[RPBE on rescaled r2SCAN geometries] single C atom inserted into amorphous W2N, averaged over cells, excluding ZPE (remark: not checked against measurements; the glass itself settled at a site, which makes this unsure; for H in metallic glasses such barriers are mostly above the measured ones; a learned potential made the glass): activation energy of diffusion = 2.65 eV
[RPBE on rescaled r2SCAN geometries] an extra O atom in amorphous Ta36Si14N50, mean over cells, without zero-point energy (remark: not checked against measurements; one hop may have a higher saddle; the chain of hops may not join up in DFT; the glass itself settled at a site, which makes this unsure; a cell of the glass isn't fully settled; leaves out a cell with no converged saddle; for H in metallic glasses such barriers are mostly above the measured ones; a learned potential made the glass): activation energy of diffusion = 2.45 eV
[DFT (r2SCAN)] single N atom inserted into amorphous W2N, averaged over cells, excluding ZPE (remark: not checked against measurements; the glass itself settled at a site, which makes this unsure; the glass itself settled at a saddle, which makes this unsure; leaves out a cell with no converged saddle; exchange with the host's own atoms wasn't searched, and may be easier; for H in metallic glasses such barriers are mostly above the measured ones; a learned potential made the glass): activation energy of diffusion = 2.60 eV
[PBEsol on rescaled r2SCAN geometries] an extra F atom in amorphous WSi2, mean over cells, without zero-point energy (remark: not checked against measurements; a cell of the glass isn't fully settled; a most stable site has a host atom moved to another place, and a lower one may have been missed; an unconverged hop may be higher; for H in metallic glasses such barriers are mostly above the measured ones; a learned potential made the glass): activation energy of diffusion = 2.18 eV